Calculated properties

| formula | symmetry | system | method | remark | result |
|---|---|---|---|---|---|
| aluminum | Fm-3m | freestanding [111]-oriented nanowire, 1.27 nm in diameter,, temperature 300 K, axial current flow, 55 atoms in the 1D unit cell | PBEsol on rescaled r²SCAN geometries | not checked against measurements | ballistic conductance G with a rigid -0.2 eV shift of the Fermi level 11.5 G₀; ballistic conductance G with a rigid -0.1 eV shift of the Fermi level 11.4 G₀; ballistic conductance G with a rigid +0.1 eV shift of the Fermi level 11.7 G₀; ballistic conductance G with a rigid +0.2 eV shift of the Fermi level 14.4 G₀ |
| PtSi | Pnma | free-standing 0.46 nm diameter [010] nanowire, 4 atoms per repeat, as Pt2Si2, 300 K, current along the wire | PBEsol + non-self-consistent spin-orbit coupling on rescaled r²SCAN geometries | not checked against measurements; the relaxation wasn't fully converged; functionals differ widely on its moments; its moments gain little, and may vanish with more k-points | ballistic conductance Gb 4.22 G₀; ballistic conductance per unit cross-sectional area 1.97 ×10¹⁵ S/m²; ratio of ballistic conductance per cross-sectional area to that of the bulk 4.85; electrical conductivity normalized to the bulk value for the same constant relaxation time 3.78 |
| Os | P63/mmc | free-standing 0.46 nm diameter [0001] nanowire, 5 atoms per repeat, 300 K, current along the wire | r2SCAN | not checked against measurements; the relaxation wasn't fully converged; magnetic here, unlike the bulk, perhaps spuriously; functionals differ widely on its moments; a lower magnetic state may have been missed | ballistic conductance Gb 3.99 G₀; ballistic conductance per unit cross-sectional area 1.90 ×10¹⁵ S/m²; ratio of ballistic conductance per cross-sectional area to that of the bulk 1.32; electrical conductivity normalized to the bulk value for the same constant relaxation time 0.976; majority-spin fraction of the ballistic conductance 62 % |
| tungsten | Im-3m | freestanding [100]-oriented nanowire, 1.01 nm in diameter,, temperature 300 K, axial current flow, 16 atoms in the 1D unit cell | PBEsol on rescaled r²SCAN geometries | not checked against measurements | ballistic conductance Gb 15.4 G₀; ballistic conductance per unit cross-sectional area 1.49 ×10¹⁵ S/m²; ratio of ballistic conductance per cross-sectional area to that of the bulk 1.51; electrical conductivity normalized to the bulk value for the same constant relaxation time 1.01 |
| AlIr | Pm-3m | freestanding [100]-oriented nanowire, 0.96 nm in diameter,, periodic Al8Ir8 cell of 16 atoms, current parallel to the wire, at 300 K | r2SCAN | not checked against measurements | ballistic conductance G with a rigid -0.2 eV shift of the Fermi level 8.98 G₀; ballistic conductance G with a rigid -0.1 eV shift of the Fermi level 8.78 G₀; ballistic conductance G with a rigid +0.1 eV shift of the Fermi level 6.42 G₀; ballistic conductance G with a rigid +0.2 eV shift of the Fermi level 5.71 G₀ |
| tungsten carbide | P-6m2 | freestanding [0001]-oriented nanowire, 0.61 nm in diameter,, periodic W4C4 cell of 8 atoms, current parallel to the wire, at 300 K | RPBE on rescaled r²SCAN geometries | not checked against measurements; partly reconstructed from the ideal cut; functionals differ widely on its moments | ballistic conductance G with a rigid -0.2 eV shift of the Fermi level 3.80 G₀; ballistic conductance G with a rigid -0.1 eV shift of the Fermi level 3.62 G₀; ballistic conductance G with a rigid +0.1 eV shift of the Fermi level 4.89 G₀; ballistic conductance G with a rigid +0.2 eV shift of the Fermi level 4.41 G₀ |
| WSi2 | I4/mmm | free-standing 0.95 nm diameter [110] nanowire, 24 atoms per repeat, as W8Si16, 300 K, current along the wire | r2SCAN | not checked against measurements; partly reconstructed from the ideal cut | ballistic conductance Gb 2.69 G₀; ballistic conductance per unit cross-sectional area 0.294 ×10¹⁵ S/m²; ratio of ballistic conductance per cross-sectional area to that of the bulk 2.24; electrical conductivity normalized to the bulk value for the same constant relaxation time 1.06 |
| Pt | Fm-3m | free-standing 0.58 nm diameter [111] nanowire, 12 atoms per repeat, 300 K, current along the wire | PBEsol | not checked against measurements; its moments gain little, and may vanish with more k-points | ballistic conductance Gb 4.67 G₀; ballistic conductance per unit cross-sectional area 1.36 ×10¹⁵ S/m²; ratio of ballistic conductance per cross-sectional area to that of the bulk 0.646; electrical conductivity normalized to the bulk value for the same constant relaxation time 0.309; majority-spin fraction of the ballistic conductance 51 % |
| cobalt aluminide | Pm-3m | freestanding [111]-oriented nanowire, 0.84 nm in diameter,, periodic Al12Co12 cell of 24 atoms, current parallel to the wire, at 300 K | PBEsol | not checked against measurements | ballistic conductance G with a rigid -0.2 eV shift of the Fermi level 5.06 G₀; ballistic conductance G with a rigid -0.1 eV shift of the Fermi level 7.00 G₀; ballistic conductance G with a rigid +0.1 eV shift of the Fermi level 4.95 G₀; ballistic conductance G with a rigid +0.2 eV shift of the Fermi level 5.13 G₀ |
| trimolybdenum silicide | Pm-3n | freestanding [100]-oriented nanowire, 0.55 nm in diameter,, periodic Mo6Si2 cell of 8 atoms, current parallel to the wire, at 300 K | PBEsol on rescaled r²SCAN geometries | not checked against measurements; very sensitive to the Fermi level | ballistic conductance G with a rigid -0.2 eV shift of the Fermi level 4.05 G₀; ballistic conductance G with a rigid -0.1 eV shift of the Fermi level 2.31 G₀; ballistic conductance G with a rigid +0.1 eV shift of the Fermi level 3.17 G₀; ballistic conductance G with a rigid +0.2 eV shift of the Fermi level 2.34 G₀ |
| ruthenium aluminide | Pm-3m | freestanding [110]-oriented nanowire, 0.8 nm in diameter,, periodic Al8Ru8 cell of 16 atoms, current parallel to the wire, at 300 K | RPBE on rescaled r²SCAN geometries | not checked against measurements | ballistic conductance Gb 5.61 G₀; ballistic conductance per unit cross-sectional area 0.842 ×10¹⁵ S/m²; ratio of ballistic conductance per cross-sectional area to that of the bulk 0.635; electrical conductivity normalized to the bulk value for the same constant relaxation time 0.471; majority-spin fraction of the ballistic conductance 47 % |
| rhodium silicide | P213 | freestanding [100]-oriented nanowire, 1.06 nm in diameter,, periodic Rh16Si16 cell of 32 atoms, current parallel to the wire, at 300 K | r2SCAN | not checked against measurements | ballistic conductance Gb 2.93 G₀; ballistic conductance per unit cross-sectional area 0.259 ×10¹⁵ S/m²; ratio of ballistic conductance per cross-sectional area to that of the bulk 2.70; electrical conductivity normalized to the bulk value for the same constant relaxation time 2.16 |
| niobium arsenide | I41md | freestanding [100]-oriented nanowire, 0.81 nm in diameter,, periodic Nb5As5 cell of 10 atoms, current parallel to the wire, at 300 K | r2SCAN | not checked against measurements; very sensitive to the Fermi level | ballistic conductance Gb 2.28 G₀; ballistic conductance per unit cross-sectional area 0.346 ×10¹⁵ S/m²; ratio of ballistic conductance per cross-sectional area to that of the bulk 6.85; electrical conductivity normalized to the bulk value for the same constant relaxation time 7.21 |
| niobium | Im-3m | freestanding [110]-oriented nanowire, 0.83 nm in diameter,, temperature 300 K, axial current flow, 14 atoms in the 1D unit cell | PBEsol on rescaled r²SCAN geometries | not checked against measurements; functionals differ widely on its moments | ballistic conductance Gb 6.16 G₀; ballistic conductance per unit cross-sectional area 0.894 ×10¹⁵ S/m²; ratio of ballistic conductance per cross-sectional area to that of the bulk 0.467; electrical conductivity normalized to the bulk value for the same constant relaxation time 0.281; majority-spin fraction of the ballistic conductance 49 % |
| silver | Fm-3m | freestanding [110]-oriented nanowire, 1.03 nm in diameter,, temperature 300 K, axial current flow, 14 atoms in the 1D unit cell | RPBE on rescaled r²SCAN geometries | not checked against measurements | ballistic conductance Gb 9.99 G₀; ballistic conductance per unit cross-sectional area 0.883 ×10¹⁵ S/m²; ratio of ballistic conductance per cross-sectional area to that of the bulk 1.02; electrical conductivity normalized to the bulk value for the same constant relaxation time 0.996 |
| NiAl | Pm-3m | free-standing 1.15 nm diameter [110] nanowire, 36 atoms per repeat, as Al18Ni18, 300 K, current along the wire | r2SCAN | not checked against measurements; magnetic here, unlike the bulk, perhaps spuriously; functionals differ widely on its moments; its moments gain little, and may vanish with more k-points | ballistic conductance Gb 10.7 G₀; ballistic conductance per unit cross-sectional area 0.793 ×10¹⁵ S/m²; ratio of ballistic conductance per cross-sectional area to that of the bulk 0.771; electrical conductivity normalized to the bulk value for the same constant relaxation time 0.407; majority-spin fraction of the ballistic conductance 48 % |
| TaP | I41md | free-standing 0.77 nm diameter [110] nanowire, 14 atoms per repeat, as Ta7P7, 300 K, current along the wire | PBEsol on rescaled r²SCAN geometries | not checked against measurements; partly reconstructed from the ideal cut | ballistic conductance G with a rigid -0.2 eV shift of the Fermi level 2.21 G₀; ballistic conductance G with a rigid -0.1 eV shift of the Fermi level 2.82 G₀; ballistic conductance G with a rigid +0.1 eV shift of the Fermi level 2.01 G₀; ballistic conductance G with a rigid +0.2 eV shift of the Fermi level 2.09 G₀ |
| tantalum | Im-3m | freestanding [110]-oriented nanowire, 0.63 nm in diameter,, temperature 300 K, axial current flow, 8 atoms in the 1D unit cell | r2SCAN | not checked against measurements; magnetic here, unlike the bulk, perhaps spuriously; functionals differ widely on its moments; its moments gain little, and may vanish with more k-points; very sensitive to the Fermi level | ballistic conductance G with a rigid -0.2 eV shift of the Fermi level 4.68 G₀; ballistic conductance G with a rigid -0.1 eV shift of the Fermi level 4.54 G₀; ballistic conductance G with a rigid +0.1 eV shift of the Fermi level 3.02 G₀; ballistic conductance G with a rigid +0.2 eV shift of the Fermi level 4.89 G₀ |
| nickel monosilicide | Pnma | freestanding [010]-oriented nanowire, 0.8 nm in diameter,, periodic Ni7Si7 cell of 14 atoms, current parallel to the wire, at 300 K | r2SCAN | not checked against measurements; partly reconstructed from the ideal cut; magnetic here, unlike the bulk, perhaps spuriously; functionals differ widely on its moments; its moments gain little, and may vanish with more k-points | ballistic conductance Gb 3.74 G₀; ballistic conductance per unit cross-sectional area 0.580 ×10¹⁵ S/m²; ratio of ballistic conductance per cross-sectional area to that of the bulk 1.02; electrical conductivity normalized to the bulk value for the same constant relaxation time 0.683; majority-spin fraction of the ballistic conductance 56 % |
| molybdenum | Im-3m | freestanding [111]-oriented nanowire, 1.64 nm in diameter,, temperature 300 K, axial current flow, 37 atoms in the 1D unit cell | r2SCAN | not checked against measurements; the k-mesh may miscount a channel | ballistic conductance G with a rigid -0.2 eV shift of the Fermi level 33.2 G₀; ballistic conductance G with a rigid -0.1 eV shift of the Fermi level 34.9 G₀; ballistic conductance G with a rigid +0.1 eV shift of the Fermi level 35.3 G₀; ballistic conductance G with a rigid +0.2 eV shift of the Fermi level 40.5 G₀ |
| scandium trialuminide | Pm-3m | freestanding [100]-oriented nanowire, 2.16 nm in diameter,, periodic Al66Sc22 cell of 88 atoms, current parallel to the wire, at 300 K | r2SCAN | not checked against measurements; the k-mesh may miscount a channel | ballistic conductance G with a rigid -0.2 eV shift of the Fermi level 20.0 G₀; ballistic conductance G with a rigid -0.1 eV shift of the Fermi level 17.4 G₀; ballistic conductance G with a rigid +0.1 eV shift of the Fermi level 18.7 G₀; ballistic conductance G with a rigid +0.2 eV shift of the Fermi level 18.5 G₀ |
| gold | Fm-3m | freestanding [110]-oriented nanowire, 0.73 nm in diameter,, temperature 300 K, axial current flow, 7 atoms in the 1D unit cell | PBEsol + non-self-consistent spin-orbit coupling on rescaled r²SCAN geometries | not checked against measurements | ballistic conductance Gb 5.23 G₀; ballistic conductance per unit cross-sectional area 0.983 ×10¹⁵ S/m²; ratio of ballistic conductance per cross-sectional area to that of the bulk 1.07; electrical conductivity normalized to the bulk value for the same constant relaxation time 1.11 |
| copper dialuminide | I4/mcm | freestanding [100]-oriented nanowire, 0.8 nm in diameter,, periodic Al14Cu7 cell of 21 atoms, current parallel to the wire, at 300 K | PBEsol on rescaled r²SCAN geometries | not checked against measurements | ballistic conductance Gb 5.00 G₀; ballistic conductance per unit cross-sectional area 0.766 ×10¹⁵ S/m²; ratio of ballistic conductance per cross-sectional area to that of the bulk 0.803; electrical conductivity normalized to the bulk value for the same constant relaxation time 0.594 |
| dimolybdenum nitride | I41/amd | freestanding [001]-oriented nanowire, 0.48 nm in diameter,, periodic Mo8N4 cell of 12 atoms, current parallel to the wire, at 300 K | RPBE on rescaled r²SCAN geometries | not checked against measurements | ballistic conductance G with a rigid -0.2 eV shift of the Fermi level 2.27 G₀; ballistic conductance G with a rigid -0.1 eV shift of the Fermi level 2.92 G₀; ballistic conductance G with a rigid +0.1 eV shift of the Fermi level 2.89 G₀; ballistic conductance G with a rigid +0.2 eV shift of the Fermi level 3.85 G₀ |